Simulation summary

crystal; system; method; remark; -2/-3 transition energy above the valence-band top of single-layer WSe2 [eV]
near-interface Se vacancy with one extra H atom in the a-HfO2/1L WSe2 stack; defect depth 1.6 Å from interface 1, host monolayer WSe2; HSE06+D3(BJ); "one site in one model; one charge is only metastable; includes a wider rearrangement of the stack; its depth differs with its charge; this method missed its lab check"; 1.94